Computed values

## monoclinic thorium selenite in C2/c
DFT-r2SCAN results
mass per unit volume: 5.54 g/cm3
signed distance to the hull of all other phases (positive above): 17 meV per atom
energy of cohesion: 5.07 eV atom⁻¹

## monoclinic Cr3MoO8 in P2
r²SCAN+U results
mass per unit volume: 5.26 g/cm3
signed distance to the hull of all other phases (positive above): 20 meV per atom

## hexagonal Al3CoLu2 in P6_3/mmc
DFT-r2SCAN results
mass per unit volume: 7.65 g/cm3
signed distance to the hull of all other phases (positive above): -10 meV per atom
energy of cohesion: 4.53 eV atom⁻¹
electronic DOS g(EF): 0.42 per eV per atom

## monoclinic CuRb2Se4Ta in C2
r²SCAN+rVV10 results
mass per unit volume: 5.03 g/cm3
energy of cohesion: 4.23 eV atom⁻¹

## orthorhombic ClHg2INa2O2 in Pmma
DFT-PBE results
mass per unit volume: 5.32 g/cm3
signed distance to the hull of all other phases (positive above): 62 meV per atom
energy of cohesion: 2.38 eV atom⁻¹

## KMgBe3F9 in P-6
DFT-r2SCAN results
mass per unit volume: 2.40 g/cm3
signed distance to the hull of all other phases (positive above): 45 meV per atom
energy of cohesion: 5.07 eV atom⁻¹

## orthorhombic KMn2O3 in Immm
r²SCAN+U results
mass per unit volume: 4.18 g/cm3
signed distance to the hull of all other phases (positive above): 56 meV per atom
electronic DOS g(EF): 0.20 per eV per atom

## MgMnCl4 in R-3m
r²SCAN+U+rVV10 results
mass per unit volume: 2.72 g/cm3
signed distance to the hull of all other phases (positive above): 1 meV per atom

## Li2VAs2 in P-3m1
DFT-r2SCAN results
mass per unit volume: 4.31 g/cm3
signed distance to the hull of all other phases (positive above): 155 meV per atom
energy of cohesion: 3.28 eV atom⁻¹
electronic DOS g(EF): 0.53 per eV per atom

## trigonal Co3O6Sr in P-31c
r²SCAN+U results
mass per unit volume: 4.99 g/cm3
signed distance to the hull of all other phases (positive above): 11 meV per atom

## InOBr in Pmmn
optB86b-vdW results
mass per unit volume: 5.39 g/cm3
signed distance to the hull of all other phases (positive above): 0 meV per atom

## orthorhombic FeHf2O5 in Cmcm
DFT-PBE results
mass per unit volume: 7.45 g/cm3
energy of cohesion: 6.92 eV atom⁻¹